Computed values

Within PBEsol on HSE06 geometries, N on the Si site (N$_{Si}$) in β-trisilicon tetranitride (charge -2, spin 1/2, about C1 symmetry, nucleus: Si with 4 N at 1.71 to 1.74 Å, 2.52 Å from the atom with the most spin) is found to have a net spin on the atom (in its Voronoi cell) of 0.021 electrons.
a-In-Ga-Zn-O (In:Ga:Zn = 1:2:1) containing an O_i defect (at a site where it rests at charge 0 as a peroxide ion, with O bonded to In at 2.14 Å, In at 2.20 Å, and O bonded to Zn at 2.01 Å, Zn at 2.21 Å, In at 2.25 Å) was studied in HSE06 (remark: a learned potential made the glass; not checked against measurements, and a related check on crystals missed; one site in one model), where its transition level above valence band (0/-2) equals 1.95 eV.
the gas-phase oxygen transfer RhCp + N2O → RhOCp + N2 was studied in PW6B95-D3(BJ) on a saddle from the learned potential OrbMol-v2 (remark: not checked against measurements; DFT didn't confirm this saddle), where its transition-state electronic energy relative to the separated reactants (singlet path) equals -8.9 kJ/mol.
gaseous AsF3 was studied in PBE0-D3(BJ), where its As-F distance (centre to ligand) equals 1.715 Å, its intrinsic atomic orbital charge on the central As equals 1.55 e and its Bader charge on the central As equals 2.06 e.
Within ωB97M-V//ωB97X-D3(BJ), gaseous BeO (name: beryllium monoxide) is found to have a O 2p share of the orbital emptied by vertical ionization of 90 %, a share of the orbital emptied by vertical ionization that lies outside the free atoms' occupied shells of 9 % and a root-mean-square radius of the orbital emptied by vertical ionization of 1.0 Å.
Within HSE06 ΔSCF on r²SCAN+rVV10 geometries, a surface O atom (bonded to 3 Hf, and to Ru of the adsorbate; 1.6 Å below the adsorbate-free surface's top heavy atom) beside the adsorbed product of the step O-H* + Ru(EtCp)(dmpd) → O-Ru(EtCp)* + Hdmpd (dmpd = 2,4-dimethylpentadienyl) on hydroxylated m-HfO$_{2}$($\bar{1}$11) slab with 2.3 singly coordinated and 2.3 bridge-bonded OH groups per nm² of surface (at a coverage of 0.76/nm²) (remark: its lab check passed, but had no case like this; the product may have lower forms) is found to have a core-level O 1s binding energy (from the vacuum level of the adsorbate-free surface, calibrated to one measured line) of 535.01 eV and a core-level O 1s binding-energy shift (relative to the substrate's own line) of -0.19 eV.
the pre-reaction complex of the gas-phase oxidative addition Pt(CH$_{3}$)$_{2}$(CO) + NH$_{3}$ → PtH(CH$_{3}$)$_{2}$(NH$_{2}$)(CO) (S = 0) was studied in ωB97M-V//ωB97X-D3(BJ) (remark: not checked against measurements), where its enthalpy at 298 K relative to the separated reactants equals -111.2 kJ/mol.
Within PBEsol, anatase TiO$_{2}$:Bi,F (1 Bi replacing Ti, 1 F replacing O, 8-formula-unit cell) (stress-free P1 structure, lowest-energy arrangement identified, parent anatase axes, a ≤ b) (remark: the same calculation in PBEsol on the r2SCAN+rVV10 structure missed its lab check; functionals give different space groups) is found to have an optical permittivity along a of 6.04, an optical permittivity along b of 6.64 and an optical permittivity along c of 6.23.
the isolated neutral Al–Zr diatomic system (lowest-energy state found, with respect to the isolated atoms) was studied in scalar-relativistic ωB97M-V (remark: not checked against measurements), where its interaction energy (0.5 Å apart) equals 1053.3 eV, its interaction energy (0.6 Å apart) equals 587.5 eV, its interaction energy (0.7 Å apart) equals 354.1 eV, its interaction energy (0.8 Å apart) equals 229.9 eV, its interaction energy (0.9 Å apart) equals 156.2 eV and its interaction energy (1 Å apart) equals 106.4 eV.
Within ωB97M-V//ωB97X-D3(BJ), the gas-phase dissociation SiMe(OH)2⁻ → Si(OH)2 + CH3⁻ (remark: not checked against measurements) is found to have a dissociation energy at 0 K of 2.67 eV.
Within HSE06 ΔSCF on r²SCAN geometries, an O atom (neighbours In at 2.07 Å (which has 6 O), In at 2.10 Å (5 O), In at 2.12 Å (5 O); 2.43 Å from the defect) at an O vacancy (charge +2; the missing O was bonded to 2 In, 1 Ga and 1 Zn; nearest metals Zn at 2.2 Å, In at 2.5 Å, In at 2.6 Å, Ga at 3.0 Å and Ga at 3.3 Å) in reduced-density amorphous InGaZnO$_{4}$ (ρ = 5.53 g cm⁻³) (remark: not checked against measurements; a learned potential made the glass; includes a lasting rearrangement of the glass; without the cell's charged background, about 0.2 eV higher per unit of positive charge) is found to have a core-level O 1s binding-energy shift (relative to its element's mean in the defect-free film) of -0.94 eV.
Within PBEsol, La-doped wurtzite AlN with La on 16.7% of cation sites ((0001) film, -2% epitaxial strain, one Al$_{40}$La$_{8}$N$_{48}$ SQS supercell, single-domain state) (remark: not checked against measurements) is found to have an elastic constant C11 of 283 GPa, an elastic constant C12 of 150 GPa, an elastic constant C13 of 110 GPa, an elastic constant C33 of 314 GPa and an elastic constant C44 of 66 GPa.